Computed values

| Compound | System | Theory | Remark | Al–O distance (attacked atom to leaving atom) [Å] | Distance between the attacked Al and the Br of the molecule [Å] | Distance between the attacking molecule's bromine and the transferring hydrogen [Å] | Distance between the leaving-group oxygen and the transferring hydrogen [Å] |
|---|---|---|---|---|---|---|---|
| amorphous Al3O3N | reaction Al-O + HBr → Al-Br + H-O of one molecule with one Al-O bond, at one 1.79 Å bond picked as typical, with the attacked Al bonded to 2 O and 2 N, and the leaving O to 3 Al at angles of 119° and 139° to the bond, in the product | r2SCAN+rVV10 | a learned potential made the glass; other bonds change too; the molecule falls apart with no barrier | 3.67 | 2.33 | 2.40 | 0.99 |